Simulation summary

rev-vdW-DF2 gives Sn$_3$Ta$_2$SSe$_9$ (#156) a formation energy per atom of -0.49 eV/atom. DFT-LDA predicts that GaAlS$_3$ (#36) (remark: doubtful: it includes the strain energy of another functional's geometry) has a formation energy per atom of -1.00 eV/atom. PET-OMat-S (machine-learned potential) predicts that TaRhNiZn (#119) has a formation energy per atom of -0.39 eV/atom. PET-OMat-S (machine-learned potential) gives CaNiSi2 (Cmcm) a formation energy per atom of -0.59 eV/atom.